## gaseous MoOCl(NMe2), name: chloro(dimethylamido)oxomolybdenum
CCSD(T)//ωB97X-D3(BJ) results
remark: not checked against measurements; a ground state's spin is unsure; spin-contaminated
vertical IP: 7.72 eV

## gaseous HfCpCl3, name: trichloro(cyclopentadienyl)hafnium
B2GP-PLYP-D3(BJ)//ωB97X-D3(BJ) results
remark: not checked against measurements
vertical IP: 9.80 eV
IE_ad: 9.34 eV
vertical electron affinity (VEA): 0.17 eV
adiabatic electron affinity: 0.61 eV
VDE (anion): 1.05 eV

## gaseous GeFI2, name: fluorodiiodogermyl radical
r2SCAN-D4//ωB97X-D3(BJ) results
remark: not checked against measurements
vertical IP: 8.84 eV
IE_ad: 8.16 eV
adiabatic electron affinity: 3.65 eV

## gaseous SiF(OH)2, name: fluorodihydroxosilicon
r2SCAN-D4//ωB97X-D3(BJ) results
remark: not checked against measurements
vertical IP: 8.98 eV
IE_ad: 7.57 eV
vertical electron affinity (VEA): 0.72 eV
adiabatic electron affinity: 1.40 eV
VDE (anion): 2.35 eV

## gaseous Ru(NH3), name: ammineruthenium
B2GP-PLYP-D3(BJ)//ωB97X-D3(BJ) results
remark: not checked against measurements; a ground state's spin is unsure
vertical IP: 5.71 eV
IE_ad: 5.59 eV
adiabatic electron affinity for forming the anion as weakly bound fragments: 0.68 eV

## gaseous W(NH2)2, name: diamidotungsten
CCSD(T)//ωB97X-D3(BJ) results
remark: not checked against measurements; a ground state's spin is unsure
vertical IP: 7.45 eV
IE_ad: 6.54 eV
vertical electron affinity (VEA): 0.73 eV
adiabatic electron affinity: 0.84 eV

## gaseous Mo(cod)(CO)2, name: dicarbonyl(1,5-cyclooctadiene)molybdenum
PBE0-D3(BJ)//ωB97X-D3(BJ) results
remark: not checked against measurements
vertical IP: 6.56 eV
IE_ad: 6.36 eV
vertical electron affinity (VEA): 0.87 eV
adiabatic electron affinity: 1.12 eV
VDE (anion): 1.45 eV

## gaseous MoOF, name: fluorooxomolybdenum
r2SCAN-D4//ωB97X-D3(BJ) results
remark: not checked against measurements
vertical IP: 8.73 eV
IE_ad: 8.61 eV
vertical electron affinity (VEA): 1.04 eV
adiabatic electron affinity: 1.09 eV
VDE (anion): 1.11 eV

## gaseous SnMe(NH2), name: amido(methyl)tin
r2SCAN-D4//ωB97X-D3(BJ) results
remark: not checked against measurements
vertical IP: 8.15 eV
IE_ad: 7.89 eV
vertical electron affinity (VEA): 0.21 eV
adiabatic electron affinity: 0.45 eV
VDE (anion): 0.61 eV

## gaseous Ru(CO)4(OH2), name: aquatetracarbonylruthenium
ωB97M-V//ωB97X-D3(BJ) results
remark: not checked against measurements
vertical IP: 7.81 eV
IE_ad: 6.73 eV
vertical electron affinity (VEA): 0.58 eV
adiabatic electron affinity for forming the anion as weakly bound fragments: 1.69 eV
E(neutral) − E(anion) at the optimised anion geometry (weakly bound fragments): 3.03 eV

## gaseous Al(NH2)2, name: diamidoaluminium
r2SCAN-D4//ωB97X-D3(BJ) results
remark: not checked against measurements
vertical IP: 7.85 eV
IE_ad: 6.77 eV
vertical electron affinity (VEA): 0.57 eV
adiabatic electron affinity: 0.87 eV
VDE (anion): 1.15 eV

## gaseous BBr2I, name: dibromoiodoborane
B2GP-PLYP-D3(BJ)//ωB97X-D3(BJ) results
vertical IP: 9.75 eV
IE_ad: 9.62 eV

## gaseous RuClBr, name: bromochlororuthenium
r2SCAN-D4//ωB97X-D3(BJ) results
remark: not checked against measurements
vertical IP: 9.47 eV
IE_ad: 9.22 eV
vertical electron affinity (VEA): 2.47 eV
adiabatic electron affinity: 2.52 eV
VDE (anion): 2.59 eV

## gaseous AuF2, name: gold difluoride
CCSD(T)//ωB97X-D3(BJ) results
remark: not checked against measurements; not a one-electron transition, so may not be a spectrum's first strong band
vertical IP: 12.21 eV

## gaseous GaH2(OEt), name: ethoxodihydridogallium
r2SCAN-D4//ωB97X-D3(BJ) results
remark: not checked against measurements
vertical IP: 9.80 eV
IE_ad: 8.98 eV
adiabatic electron affinity: 0.40 eV
VDE (anion): 1.24 eV

## gaseous MgMeCl, name: chloro(methyl)magnesium
r2SCAN-D4//ωB97X-D3(BJ) results
remark: not checked against measurements
vertical IP: 9.66 eV
IE_ad: 9.03 eV
adiabatic electron affinity: 0.62 eV
VDE (anion): 1.18 eV

## gaseous Cp, name: cyclopentadienyl radical
PBE0-D3(BJ)//ωB97X-D3(BJ) results
remark: not checked against measurements
vertical IP: 8.37 eV
vertical electron affinity (VEA): 1.55 eV
VDE (anion): 1.92 eV

## gaseous In(iPr)2, name: diisopropylindium
B2GP-PLYP-D3(BJ)//ωB97X-D3(BJ) results
remark: not checked against measurements
vertical IP: 6.31 eV
IE_ad: 5.51 eV
vertical electron affinity (VEA): 0.88 eV
adiabatic electron affinity: 1.35 eV
VDE (anion): 1.56 eV

## gaseous Zn(allyl)Cl, name: (allyl)chlorozinc
r2SCAN-D4//ωB97X-D3(BJ) results
remark: not checked against measurements
vertical IP: 8.90 eV
IE_ad: 8.41 eV
adiabatic electron affinity: 0.62 eV
VDE (anion): 1.62 eV

## gaseous ZrFCl2, name: dichlorofluorozirconium
r2SCAN-D4//ωB97X-D3(BJ) results
vertical IP: 8.06 eV

## gaseous MnOCl2, name: dichlorooxomanganese
PBE0-D3(BJ)//ωB97X-D3(BJ) results
remark: not checked against measurements
vertical IP: 10.79 eV
adiabatic ionisation potential (AIP) for forming the rearranged cation: 10.25 eV
vertical electron affinity (VEA): 2.81 eV
adiabatic electron affinity: 3.41 eV
VDE (anion): 4.24 eV

## gaseous MoCpCl(CO), name: carbonylchloro(cyclopentadienyl)molybdenum
PBE0-D3(BJ)//ωB97X-D3(BJ) results
remark: not checked against measurements
vertical IP: 7.40 eV
vertical electron affinity (VEA): 1.23 eV
adiabatic electron affinity: 1.49 eV
VDE (anion): 1.82 eV

## gaseous Ca(O2CH)2, name: bis(formato)calcium
PBE0-D3(BJ)//ωB97X-D3(BJ) results
remark: not checked against measurements
vertical IP: 10.42 eV
adiabatic ionisation potential (AIP) for forming the rearranged cation: 9.75 eV
adiabatic electron affinity: 0.37 eV
VDE (anion): 0.77 eV

## gaseous ReO, name: rhenium monoxide
CCSD(T)//ωB97X-D3(BJ) results
remark: a ground state's spin is unsure; lacks the spin-orbit correction
vertical IP: 8.38 eV